SiMe3(NMe2) adsorbed on α-cristobalite SiO2(101) with 4.9 Si-CH3 per nm² (molecular adsorption, coverage 0.61 nm⁻²) was studied in HSE06-D3//r2SCAN+rVV10 (remark: not checked against measurements), where its adsorption energy (negative if bound) equals -0.50 eV.
OH adsorbed on Si(111), with one CH3 on each top Si atom (coverage 0.87 per nm², intact) was studied in r2SCAN+rVV10 (remark: not checked against measurements; a bond of the surface opens), where its adsorption energy (negative if bound) equals -1.47 eV.